DFT results

We ran PET-MAD-S 1.6 (machine-learned potential) on La2W4SiGe3C2 (I4mm, No. 107) (-0.8% uniaxial strain along [110]) and found that its E(ε) − E(0) is 1.231 meV per atom and its σ_uniaxial (tensile > 0) is -2.949 GPa.